B2 ScAu(110), 4.7 Å thick film by HSE06 (remark: doubtful: it includes the strain energy of another functional's geometry) -> surface energy γ 1.2 J m-2
La₄Pd₂Sn₅(110) in C2/m, #12, 8.6 Å thick film by HSE06 (remark: doubtful: it includes the strain energy of another functional's geometry) -> surface energy γ 1.1 J m-2